Computed values

compound; space group; case; theory; remark; nearest-neighbor Ce-O distance (charge state +1) [Å]; Ce off-site displacement, q = +1 [Å]
tetragonal BaTiO3; No. 99; Ce-for-Ti substitution; r2SCAN; "the perfect host is probably unstable at 0 K; this charge state isn't settled"; 2.14; 0.09